DFT results

(101) tetragonal CaTaGe surface (space group P4/nmm, No. 129), thickness t = 3.6 Å | r2SCAN meta-GGA | density of states N(E) averaged over approximately EF ± 0.2 eV 0.833 states/eV per atom